Formula  Space group  Case  Method  Remark  Result
cubic In2O3  -  F–Ga defect pair (F_i–Ga_In), charge 0, spin 1/2, on the In site with 6 O at a mean 2.18 Å, about C1 symmetry, nucleus: O with 1 Ga at 2.12 Å and 3 In at 2.16 to 2.21 Å, 2.49 Å from the atom with the most spin  r²SCAN on HSE06 geometries  -  quadrupole coupling eQVzz/h of ¹⁷O -1.05 MHz; net spin on the atom (in its Voronoi cell) 0.130 electrons
amorphous In-Ga mixed oxide with a molar In-to-Ga ratio of 1:5  -  O atom (bonded to 1 In and 2 Ga; 3.95 Å from the defect) at interstitial H (charge +1; as a hydroxyl; nearest metals Ga at 2.3 Å, Ga at 2.5 Å, Ga at 2.6 Å, Ga at 3.0 Å and Ga at 3.2 Å)  r2SCAN  such values missed their lab check; a learned potential made the glass  quadrupole coupling C_Q of ¹⁷O 4.62 MHz; field-gradient asymmetry η 0.28
adsorbate-free (0001) surface of the α polymorph of Al2O3  -  gain peak (mostly the C-H stretch of CH3 bonded to N; the lower in wavenumber of 2 such) in the infrared difference spectrum (after less before, reacting groups only, field normal to the surface, 20 cm-1 line width) of the step SiMe2(NMe2)2 → SiMe2(NMe2)* + NMe2*, A_cell = 1.4 nm²  r²SCAN+rVV10  such values missed their lab check in r2SCAN+rVV10; other bonds also changed, which the equation doesn't show; the product may have lower forms  harmonic wavenumber 2899 cm-1
amorphous In-Ga mixed oxide with a molar In-to-Ga ratio of 3:1  -  In atom (bonded to 6 O; 2.41 Å from the defect) at interstitial H (charge +1; as a hydroxyl; nearest metals In at 2.4 Å, In at 2.4 Å, In at 2.8 Å, In at 2.9 Å and In at 2.9 Å)  r2SCAN  not checked against measurements; a learned potential made the glass; without the cell's charged background, about 0.2 eV higher per unit of positive charge; with the core hole its sign may differ  initial-state In 1s binding-energy shift (relative to its element's mean in the defect-free film) 0.33 eV; initial-state In 1s binding-energy shift (relative to the same atom without the defect) -0.06 eV
3.9 HCl nm⁻² on initially bare Si(111) with the (2×2) adatom–rest-atom reconstruction  -  A = 1.53 nm² per surface cell  r²SCAN+rVV10  a rebuilt layer, which a real surface needn't reach  number of broken back bonds in the cell 10
the reaction AlH2* + NiCl2* → AlH2Cl* + NiCl* on Al-terminated NiAl(100)  -  -  harmonic transition-state theory on rev-vdW-DF2  this method missed its lab check on barriers; a lower minimum than the products' lies just after the saddle  log10 of the backward rate constant in s⁻¹ (300 °C, per site at unit coverages) 9.1
MoO2(acetylacetonate)2 adsorbed on Mo(321) with an Si precoverage of 5.4 nm⁻²  -  1.67 nm² cell, acac: acetylacetonate  optB88-vdW//rev-vdW-DF2  the same calculation in rev-vdW-DF2 missed its lab check on clean surfaces  adsorption energy (negative if bound) -4.11 eV
monoclinic HfO2  P21/c  Zr on Hf's site next to interstitial Cu, charge +3, atom: Zr with 7 O at 2.04 to 2.32 Å, part of the defect  HSE06 ΔSCF on r²SCAN geometries  such values missed their lab check, which had only other elements  core-level Zr 3d binding-energy shift (relative to Zr on Hf's site at charge 0) 0.75 eV
bare MgO(100)  -  ordered monolayer of C6H6O (R-OH → RO* + H*, R = phenyl, H* on a surface anion), 4.55 molecules per nm², 2 per cell  rev-vdW-DF2  protons moved, so the layer isn't quite the equation's product  mean number of bonds to the surface 1 per molecule; mean bond length from the molecule's O to the surface's Mg 2.08 Å
reaction Ru(C6H6)(chd)* → Ru(cyclo[CCHCHCHCHCH])(chd)* + H* on Ru(10-11)  -  chd: 1,3-cyclohexadiene  harmonic transition-state theory on rev-vdW-DF2  this method missed its lab check on barriers; an adsorbate's ring lies on the surface, and has nearly left its metal  log10 of the backward rate constant in s⁻¹ (300 °C, per site at unit coverages) -18.3
reaction Pt(Cp)* → Pt(cyclo[CCHCHCHCH])* + H* on Pt(111)  -  -  rev-vdW-DF2  this method missed its lab check; the barrier may be too low, as DFT didn't follow the whole path  activation barrier from the adsorbed reactant 0.63 eV
gaseous VEtCl3  -  name: trichloro(ethyl)vanadium  G0W0@ωB97X-D3(BJ)//ωB97X-D3(BJ)  not checked against measurements  binding energy of occupied level 13 (counted from the highest, with levels of like energy grouped) 13.7 eV; binding energy of occupied level 14 (counted from the highest, with levels of like energy grouped) 14.0 eV; binding energy of occupied level 15 (counted from the highest, with levels of like energy grouped) 14.1 eV; binding energy of occupied level 16 (counted from the highest, with levels of like energy grouped) 15.3 eV; binding energy of occupied level 17 (counted from the highest, with levels of like energy grouped) 16.2 eV; binding energy of occupied level 18 (counted from the highest, with levels of like energy grouped) 20.8 eV
aqueous reaction HfF3-NHHf(OH)3 + F⁻ (Hf–N cleavage, cluster model of an oxidized Hf nitride surface)  -  3 additional explicit waters, etchant concentration 1 mol/L, via initial coordination of the entering group to the metal  PBE0-D3(BJ)/SMD//B3LYP-D4  this method missed its lab check; includes the metal's uptake of water; the metal may hold too few waters; forms with a further bridge, which can be much lower, were left out  Gibbs energy of the reactant complex relative to the separated reactants (25 °C) -141.6 kJ/mol; Gibbs energy of the first transition state relative to the separated reactants (Hf-F forms, 25 °C) -124.6 kJ/mol; Gibbs energy of the intermediate relative to the separated reactants (with the bond whole and a new group other than water on the metal, 25 °C) -206.1 kJ/mol; Gibbs energy of the second transition state relative to the separated reactants (Hf-N breaks, 25 °C) -114.6 kJ/mol; Gibbs energy of the product complex relative to the separated reactants (25 °C) -233.7 kJ/mol
alpha-quartz GeO2  -  H–H defect pair (H_i–H_i), q = 0, point group C2  PBEsol at r²SCAN's lattice  -  bond length H-H (at the defect) 0.760 Å
B1-phase Zn0.67Mg0.33O with Ca occupying 16.7% of cation sites  -  fully relaxed, single Zn24Mg16Ca8O48 SQS  PBEsol  not checked against measurements  lattice constant a 4.343 Å
amorphous Al2O3 on amorphous In3GaZn2O8  -  O atom (bonded to 3 Al at 1.83 to 2.13 Å and 1 In at 2.36 Å; 2.3 Å from the defect's centre; 2.0 Å into the amorphous Al2O3 from the interface) at an O vacancy (charge 0; 1.2 Å into the amorphous Al2O3 from the interface) in a stack  HSE06 ΔSCF  atoms' shifts narrowly missed their lab check; one small model of the interface  core-level O 1s binding-energy shift (relative to the same atom without the defect) 0.52 eV
amorphous In-Zn mixed oxide with a molar In-to-Zn ratio of 5:1  -  In atom (bonded to 6 O at 2.04 to 2.41 Å), pristine, quenched model 7  r²SCAN with semicore states  such values missed their lab check, which had only other elements; a learned potential made the glass  quadrupole coupling C_Q of ¹¹⁵In -294 MHz
HfO2/SiO2 on Si(110)  -  O atom (bonded to 4 Hf at 2.11 to 2.66 Å; 2.2 Å from the defect's centre; 1.7 Å into the amorphous HfO2 from the SiO2/HfO2 interface nearest the channel's upper face) at an O vacancy (charge +2; 3.5 Å into the amorphous HfO2 from the SiO2/HfO2 interface nearest the channel's upper face) in a stack  r²SCAN ΔSCF on HSE06 geometries  atoms' shifts narrowly missed their lab check; one small model of the interface; includes a wider rearrangement of the stack; atoms move off their sites; the defect has rebonded away from its first site; a final state kept from drawing electrons into an empty level  core-level O 1s binding-energy shift (relative to the same atom without the defect) 0.35 eV
gaseous Mg(OH)  -  name: hydroxomagnesium  binary-encounter-Bethe (BEB) theory on G0W0 levels//ωB97X-D3(BJ)  not checked against measurements  total electron-impact ionization cross section at 8 eV 0.104 Å²; total electron-impact ionization cross section at 10 eV 0.632 Å²; total electron-impact ionization cross section at 12 eV 1.31 Å²; total electron-impact ionization cross section at 15 eV 2.25 Å²; total electron-impact ionization cross section at 20 eV 3.46 Å²; total electron-impact ionization cross section at 30 eV 4.73 Å²
zircon (ZrSiO4)  -  H–La defect pair (H_i–La_Zr), charge +2, spin 1, about C1 symmetry, nucleus: O with 1 Si at 1.64 Å and 1 Zr at 2.09 Å, 6.8 Å from the atom with the most spin  HSE06  the defect's images may have set the spin's place  isotropic ¹⁷O hyperfine coupling a -33.0 MHz; axial ¹⁷O hyperfine coupling b (A∥ = a + 2b) -42.3 MHz; quadrupole coupling eQVzz/h of ¹⁷O -8.36 MHz; field-gradient asymmetry η 0.85; net spin on the atom (in its Voronoi cell) 0.517 electrons; net s spin on the atom (in its PAW sphere) 0.012 electrons
amorphous indium gallium zinc oxide with an atomic ratio of In:Ga:Zn = 10:1:1  -  O atom (neighbours In at 2.12 Å (which has 5 O), In at 2.12 Å (4 O), In at 2.16 Å (5 O); 2.52 Å from the defect) at an O vacancy holding one H (charge +1; as H on metal; the missing O was bonded to 4 In; nearest metals In at 2.1 Å, In at 2.1 Å, In at 2.5 Å, In at 2.9 Å and Zn at 3.7 Å)  HSE06 ΔSCF on r²SCAN geometries  not checked against measurements; a learned potential made the glass; without the cell's charged background, about 0.2 eV higher per unit of positive charge  core-level O 1s binding-energy shift (relative to its element's mean in the defect-free film) 0.19 eV
amorphous indium gallium zinc oxide with an atomic ratio of In:Ga:Zn = 2:3:1  -  O atom (of a hydroxyl; neighbours Ga at 1.88 Å (which has 4 O), In at 2.15 Å (6 O); H at 0.975 Å; 0.98 Å from the defect) at interstitial H (charge +1; as a hydroxyl; nearest metals Ga at 2.4 Å, Ga at 2.6 Å, In at 2.7 Å, Ga at 2.8 Å and Ga at 3.0 Å), broadening of 1 eV, energy axis shifted so the ZnO peak matches experiment  LAK with a full core hole on r²SCAN geometries  not checked against measurements; a learned potential made the glass  peak cross-section of the O K-edge absorption (the only peak) 1.52 Mb
the reaction PtCl2(CO)2* → PtCl2(CO)* + CO* on Si-terminated PtSi(011) (axes b < a < c) precovered with 17.7 Pt per nm²  -  1.58 nm² cell  optB88-vdW//rev-vdW-DF2  the same calculation in rev-vdW-DF2 missed its lab check on clean surfaces' barriers; the surface itself rearranges; an adsorbed state may be short-lived  activation barrier from the adsorbed reactant 0.01 eV
Ti5Si3  No. 193  interstitial vanadium diffusion  optB86b-vdW on r²SCAN geometries  not checked against measurements  migration barrier (along [001]) 0.40 eV; migration barrier (in all three dimensions) 2.24 eV; solution energy at the highest saddle (against bulk V) 2.65 eV
ScAl  Pm-3m  K on Sc's site, rich limits set by the pure elements or spontaneous vacancies, ignoring other compounds  optB86b-vdW on r²SCAN geometries  not checked against measurements; may not be converged with the cell's size  solution energy (Sc-rich, K from bulk K) 2.82 eV; solution energy (Al-rich, K from bulk K) 1.87 eV
gaseous Sb(OH)(OiPr)2  -  name: hydroxodiisopropoxoantimony  binary-encounter-Bethe (BEB) theory on Hartree-Fock orbitals with an ωB97M-V threshold  not checked against measurements  total electron-impact ionization cross section at 10 eV 0.0618 Å²; total electron-impact ionization cross section at 12 eV 0.367 Å²; total electron-impact ionization cross section at 15 eV 1.88 Å²; total electron-impact ionization cross section at 20 eV 6.66 Å²; total electron-impact ionization cross section at 30 eV 14.4 Å²; total electron-impact ionization cross section at 50 eV 21.4 Å²
[Pd(C2O4)2]²⁻ in aqueous solution  -  square planar, singlet, ligand bound by 4 carboxyl O; ligand, in any protonation state: oxalate  ωB97M-V/SMD//B3LYP-D4 with no outer waters  -  intrinsic atomic orbital charge on Pd 0.97 e; mean intrinsic atomic orbital charge per oxalate ligand -1.49 e
substitutional S at the Si site 1.9 Å below the Co/Si-terminated CoSi2(110) surface  -  -  r²SCAN+rVV10 on rescaled rev-vdW-DF2 geometries  the same calculation in rev-vdW-DF2 missed its lab check on pure metals  substitution energy (S taken from gaseous H2S minus H2, Si returned to solid Si) 1.06 eV; segregation energy (from the like site 3.8 Å deep, negative if this site is favored) 0.14 eV
Rh(CH2CHCH2)3* dissociation to Rh(CH2CHCH2)2(CH2CHCH)* + H* on CO/Rh(211) with 7.3 CO species/nm²  -  lateral cell area: 1.78 nm²  rev-vdW-DF2  this method missed its lab check on clean surfaces' barriers; an adsorbed state may be short-lived; the barrier may be too high, as the path starts above the reactants' lowest state  activation barrier from the adsorbed reactant 0.83 eV
the reaction Al(CH3CH(CH2)CH3)(EtCp)* → Al(EtCp)* + CH3CH(CH2)CH3* on Al-terminated Ni2Al3(10-11)  -  -  rev-vdW-DF2  this method missed its lab check; an adsorbate's ring lies on the surface, and has nearly left its metal  activation barrier from the adsorbed reactant 0.58 eV
3-layer stack of α-In2Se3-type Ga2Se3 (fourfold side down) in AbBcA BaAcB AbBcA stacking  -  bottom-up stacking notation, uppercase anions  LDA  not checked against measurements; rough, as the gap is nearly or fully closed  mean electrostatic potential at layer 2's atoms minus layer 1's (from the bottom) -564.3 mV; mean electrostatic potential at layer 3's atoms minus layer 2's (from the bottom) -487.0 mV
zinc-blende InP  F-43m  vacancy of P next to interstitial H, charge +1, spin 1/2, about Cs symmetry  HSE06  this charge is never the stable one  net spin on all the H atoms 0.10 electrons; net spin on all the In atoms 0.58 electrons; net spin on all the P atoms 0.32 electrons